Calculated properties

At the rev-vdW-DF2 level, C2H4 adsorbed on Rh(111) precovered with 6.0 CH3C per nm² (1.01 nm² cell) shows a nearest-neighbour C_ads–Rh_surf distance of 2.19 Å, an internal C-H bond length of the adsorbate of 1.09 Å and a C–C bond length in the adsorbate of 1.41 Å.